formula & space group & system & functional & result \\
\hline
MnIr4Ga3 & Pmmm & - & r2SCAN & largest atomic magnetic moment 3.90 μ_B; spontaneous magnetization 0.00 T; magnitude of the spin polarisation P at the Fermi energy 0.00 %; energy of the lowest non-ferromagnetic order relative to the ferromagnetic state -22 meV per magnetic atom \\
U$_2$RhGa$_3$ & P6$_3$/mmc, #194 & - & r2SCAN & magnetization M 0.00 μB per atom \\
La$_3$Cu$_4$Sn$_4$ & Immm, #71 & (121) face & r2SCAN & surface energy 0.89 J/m2 \\
CuSbAs$_2$ & P2$_1$/c, #14 & - & r2SCAN & compression modulus 65 GPa \\